Simulation summary

Crystal; Space group; System; Method; Remark; Result
A15 Nb3Sn; Pm-3n; sodium incorporated on the tin sublattice, with 12.5% sodium; r2SCAN meta-GGA; -; density of states within about 0.4 eV of the Fermi level 1.112 states/eV per atom
AsPt3V12; Pmmm; neutral vanadium vacancy (site 4 of 5), calculated in a cell of 32 atoms; r2SCAN meta-GGA; -; density of states within about 0.4 eV of the Fermi level 1.034 states/eV per atom
AgAl3Au4Ca2; C222; -; r2SCAN+rVV10; -; density of states within about 0.4 eV of the Fermi level 0.386 states/eV per atom
BiLaPt; P63mc; neutral lanthanum vacancy, calculated in a cell of 54 atoms; r2SCAN meta-GGA; -; density of states within about 0.4 eV of the Fermi level 0.248 states/eV per atom
MgPrNi4; F-43m; -; DFT (PBEsol); -; "density of states within about 0.4 eV of the Fermi level 1.761 states/eV per atom; spin polarisation near the Fermi level 68.48 %; largest spin moment on one atom 1.638 μB"
NbSbTa2; P42/mmc; -; DFT (PBEsol); -; density of states within about 0.4 eV of the Fermi level 0.571 states/eV per atom
NbSe6Zr2; -; arsenic incorporated on the selenium sublattice (next to 1 Nb and 2 Zr) in a sheet, 1 of 18 replaced; DFT (PBEsol); doubtful; density of states within about 0.4 eV of the Fermi level 0.337 states/eV per atom
Hf2Ni2Sn; P42/mnm; (1 0 0) slab, 7.0 Å thick; DFT (PBEsol); -; density of states within about 0.4 eV of the Fermi level 0.727 states/eV per atom
CGaMnTi; P-6m2; neutral manganese vacancy, calculated in a cell of 32 atoms; HSE06 hybrid DFT; -; "density of states within about 0.4 eV of the Fermi level 0.300 states/eV per atom; spin polarisation near the Fermi level 24.17 %; net spin moment of the cell 17.11 μB; largest spin moment on one atom 3.107 μB"
PtAgCu3; I4mm; neutral H interstitial, 25-atom cell; TM; doubtful; density of states within about 0.4 eV of the Fermi level 0.366 states/eV per atom
CaCu4Mg4Sc; P-1; -; HSE06 hybrid DFT; -; "density of states within about 0.4 eV of the Fermi level 0.451 states/eV per atom; highest zone-centre vibration of the computed cell 264.6 cm⁻¹"
Hf2ZrC2N; P3m1; B substituting for C (next to 6 Hf), 5.56% B; DFT (PBEsol); -; density of states within about 0.4 eV of the Fermi level 0.174 states/eV per atom